Calculated properties

According to DFT-r2SCAN, BaNb₄O₆(101) surface in No. 123 (terminated by a half layer of NbO₂ over NbO₂ and BaNb) has an averaged surface energy E_surf of 1.87 J m⁻² and a mean surface stress (fxx + fyy)/2 (tension positive) of 1.4 N/m.

According to DFT-r2SCAN, Mg₂PtZn₃(101̄1) surface in No. 166 (terminated by a half layer of Mg over Zn and, on the other side, terminated by a half layer of Mg over PtZn₂) has an averaged surface energy E_surf of 1.25 J m⁻² and a mean surface stress (fxx + fyy)/2 (tension positive) of 1.3 N/m.